DFT results

formula	space group	system	method	remark	result
ZrTiCo2	Fm-3m, no. 225	-	r2SCAN meta-GGA	-	D(E) averaged from about 0.4 eV below to about 0.4 eV above EF 0.621 states/eV per atom; spin polarization ratio near the Fermi energy 55.35 %; largest local spin magnetic moment μ_spin 1.451 μ_B
CdPbSeTe	P4/nmm, no. 129	at p = 4 GPa	r2SCAN meta-GGA	-	change in cell volume -7.275 %
RhGeS	P2_1/c, no. 14	-	DFT (PBEsol)	doubtful: so small a gap may close between the k-points	optical absorption threshold at 10 per micron 0.927 eV; optical reflectivity at a wavelength of 589 nm 47.28 %; index of refraction at 589 nm 4.552; extinction coefficient κ (λ = 589 nm) 1.928; index of refraction at 193 nm 1.524; extinction coefficient κ (λ = 193 nm) 2.139
Ag2Cu3	R-3m, no. 166	-	PET-OMat-S (machine-learned potential)	without LO-TO splitting	highest Γ-point phonon frequency 234 cm-1
MoAgCl6	R-3, no. 148	uniaxial strain ∥ [1-100]: +2%	PET-OMat-S (machine-learned potential)	-	strain energy Es 0.350 meV/atom; uniaxial stress σ (positive in tension) 0.211 GPa
Cu2InGaS4	I-42m, no. 121	at p = 4.5 GPa	TASK	-	electron effective mass 0.22 m_e
Cs2Au2HfSe4	C222, no. 21	-	DFT-LDA	-	electron effective mass 0.22 m_e
CrPd2Rh	P4/mmm, no. 123	constrained to the CrNi2Rh lattice	r2SCAN meta-GGA	-	D(E) averaged from about 0.2 eV below to about 0.2 eV above EF 1.084 states/eV per atom; mean Fermi speed 3.552 10⁵ m/s; spin polarization ratio near the Fermi energy 36.08 %; largest local spin magnetic moment μ_spin 2.657 μ_B